When HfCl4 adsorbed on a full inhibitor layer of (dimethylamino)trimethylsilane (bound by SiMe3(NMe2) → SiC3H9* + C2H6N*; 1.1 per nm²), less one molecule per cell, on ruthenium (0001) surface with an ordered (2×2) oxygen adlayer in hcp hollows at 1/4 monolayer coverage (surface cell area 1.76 nm²) is calculated with r2SCAN+rVV10 (remark: not checked against measurements), the ΔE_ads for the molecularly adsorbed state (negative = stable) is -3.02 eV.

When the reaction [C2H3O2]* + Ru(PhEt)(Et-chd) → [C2H3O2]Ru(PhEt)* + Et-chd (Ru(PhEt)(Et-chd) = (1-ethyl-1,4-cyclohexadiene)(ethylbenzene)ruthenium) at a full inhibitor layer of acetic acid (bound by AcOH → C2H3O2* + ½ H2; 6.7 per nm²) on bare Cu(111) surface (surface cell area 1.48 nm², p = 10 Pa) is calculated with transition-state theory on rev-vdW-DF2//r2SCAN+rVV10 (remark: not checked against measurements; from a constrained structure, not a true saddle; the true top may be higher; with estimated vibrations), the Arrhenius Ea of the reaction from the adsorbed state at 250 °C is 2.06 eV, the log10 of the surface reaction rate constant relative to the adsorbed state, k in s⁻¹, T = 250 °C is -4.0 and the lg of the reactive collision probability at the surface at 250 °C is -19.4.

We ran r2SCAN+rVV10 on dimethylbis(methylcyclopentadienyl)hafnium adsorbed on O-covered TiN(111) (1 ML O in the sites the next N layer would occupy), 1/3 of the O carrying H (surface cell area 1.62 nm²) (remark: not checked against measurements) and found that its ΔE_ads for the molecularly adsorbed state (negative = stable) is -1.09 eV.

When the reaction O-H* + Hf(NMe2)4 → O-Hf(NMe2)3* + HNMe2 (Hf(NMe2)4 = tetrakis(dimethylamido)hafnium) at a full inhibitor layer of benzoic acid (bound by PhCOOH + OH* → C7H5O2* + H2O; 5.0 per nm²) on OH-terminated amorphous HfO₂ (6.7 OH nm⁻²) (surface cell area 1.19 nm², p = 10 Pa) is calculated with transition-state theory on optB88-vdW//r2SCAN+rVV10 (remark: not checked against measurements; from a constrained structure, not a true saddle; one patch of a glass that a learned potential made; with estimated vibrations), the log10 of the surface reaction rate constant relative to the adsorbed state, k in s⁻¹, T = 250 °C is -80.7.

When the reaction [C6H5O]* + MoO2Cl2 → Cl* + [C6H5O]MoO2Cl at a full inhibitor layer of phenol (bound by phenol + OH* → C6H5O* + H2O; 4.1 per nm²), less one molecule per cell, on OH-terminated amorphous SiO₂ (4.1 OH nm⁻²) (surface cell area 1.45 nm², p = 10 Pa) is calculated with transition-state theory on HSE06-D3(BJ)//r2SCAN+rVV10 (remark: not checked against measurements; one patch of a glass that a learned potential made; the slab has a lower form; with estimated vibrations), the log10 of the surface reaction rate constant relative to the adsorbed state, k in s⁻¹, T = 400 °C is -2.6.

When MoCl5 adsorbed on a full inhibitor layer of (dimethylamino)trimethylsilane (bound by SiMe3(NMe2) → SiC3H9* + C2H6N*; 1.2 per nm²), less one molecule per cell, on W(110) + (2×1)-O(3-fold hollow) at θ = 1/2 (surface cell area 1.70 nm²) is calculated with r2SCAN+rVV10 (remark: not checked against measurements), the ΔE_ads for the molecularly adsorbed state (negative = stable) is -3.75 eV.

When tricarbonyl(1,3-cyclohexadiene)ruthenium adsorbed on a full inhibitor layer of acetic acid (bound by AcOH + NH2* → C2H3O2* + NH3; 4.3 per nm²) on NH₂/NH-terminated amorphous Si₃N₄ (4.3 NH₂/nm², 4.3 NH/nm²) (surface cell area 1.16 nm²) is calculated with ωB97M-V//r2SCAN+rVV10 (remark: not checked against measurements; one patch of a glass that a learned potential made; the slab has a lower form), the ΔE_ads for the molecularly adsorbed state (negative = stable) is -0.88 eV.

We ran transition-state theory on rev-vdW-DF2//r2SCAN+rVV10 on the reaction Ru(PhEt)(Et-chd) → Ru(PhEt)* + Et-chd (Ru(PhEt)(Et-chd) = (1-ethyl-1,4-cyclohexadiene)(ethylbenzene)ruthenium) on OH-terminated amorphous Al₂O₃ (7.2 OH nm⁻²) (surface cell area 1.11 nm², p = 10 Pa) (remark: this method missed its lab check on sticking probabilities; a lower path may exist; an upper limit; from a constrained structure, not a true saddle; one patch of a glass that a learned potential made; the slab has a lower form; with estimated vibrations) and found that its log10(r_net / s⁻¹) per site at 150 °C, competing reactions neglected is -20.6 and its log10(r_net / s⁻¹) per site at 250 °C, competing reactions neglected is -17.1.

We ran HSE06-D3(BJ)//r2SCAN+rVV10 on the reaction O-H* + RuCp2 → O-Ru(C5H5)* + CpH (RuCp2 = bis(cyclopentadienyl)ruthenium) on amorphous Si₂N₂O surface model with NH₂, OH and NH groups at respective areal densities of 1.7, 3.4 and 3.4 nm⁻² (surface cell area 1.18 nm²) (remark: not checked against measurements; its edge-sharing tetrahedra may be unusually reactive; one patch of a glass that a learned potential made; the slab has a lower form) and found that its reaction energy to the adsorbed products, relative to the separated reactants is 0.77 eV, its overall reaction energy, separated reactants to separated products is 2.32 eV and its gaseous product desorption energy is 1.54 eV.